Simulation summary

B4 MgSe, +1% equibiaxial strain in (0001) by r2SCAN meta-GGA => lowest optical phonon at the zone centre (negative if imaginary) 62.21 cm⁻¹, mean electronic relative permittivity 4.236, long-wavelength refractive index (mean over directions) 2.058, birefringence (extraordinary less ordinary index) 0.024 [lab value: unstrained MgSe (phase not stated): refractive index 2.42 (at 589 nm); unstrained MgSe (rock-salt, Fm-3m): electronic permittivity 5.95]
LuH2Cl [R-3m, no. 166] by HSE06+D3(BJ) => lowest optical phonon at the zone centre (negative if imaginary) 54.87 cm⁻¹
Pb3SnSe4 [C2/m] by r2SCAN meta-GGA => lowest optical phonon at the zone centre (negative if imaginary) -27.22 cm⁻¹
Mg2STe [P3m1, no. 156], +1.5% equibiaxial strain in (0001) by PET-OMAD-S (machine-learned potential) => lowest optical phonon at the zone centre (negative if imaginary) 60.63 cm⁻¹
PbPO2Br [I4mm, no. 107] by DFT (PBEsol) => lowest optical phonon at the zone centre (negative if imaginary) -530.0 cm⁻¹, mean electronic relative permittivity 9.298, long-wavelength refractive index (mean over directions) 3.049
FeB2 [P6/mmm, no. 191] by rVV10 => lowest optical phonon at the zone centre (negative if imaginary) 301.6 cm⁻¹
Ba3In2As3P [C2, no. 5], at a pressure of 4 GPa by HSE06 hybrid DFT => lowest optical phonon at the zone centre (negative if imaginary) 46.21 cm⁻¹
Cs2ZnTiTe4 [I-42m, no. 121] by HSE06 hybrid DFT => lowest optical phonon at the zone centre (negative if imaginary) 30.61 cm⁻¹